DFT results

Q: What does DFT (r2SCAN) give for Sn5O2(PO4)2 (P-1)?
A: The stiffness coefficient c11 is 46.3 GPa, the stiffness coefficient c12 is 9.4 GPa, the stiffness coefficient c13 is 1.4 GPa, the stiffness coefficient c22 is 39.2 GPa, the stiffness coefficient c23 is 5.2 GPa and the stiffness coefficient c33 is 48.3 GPa.

Task: estimate the DFT (r2SCAN) result for ScMg2Ga (P4/mmm).
Answer: stiffness coefficient c11 83.1 GPa, stiffness coefficient c12 71.1 GPa, stiffness coefficient c13 30.1 GPa, stiffness coefficient c33 109 GPa, stiffness coefficient c44 56.0 GPa and stiffness coefficient c66 64.1 GPa

Task: estimate the DFT (r2SCAN) result for CeNiP (P63/mmc).
Answer: stiffness coefficient c11 201 GPa, stiffness coefficient c12 71.5 GPa, stiffness coefficient c13 62.1 GPa, stiffness coefficient c33 173 GPa and stiffness coefficient c44 63.6 GPa

Q: What does DFT (r2SCAN) give for EuAg (Pnma)?
A: The stiffness coefficient c44 is 19.6 GPa, the stiffness coefficient c55 is 13.9 GPa and the stiffness coefficient c66 is 22.3 GPa.